We ran r2SCAN on Cu2AgSn [P6_3/mmc, #194] and found that its average volume per atom is 16.2 Å³/atom.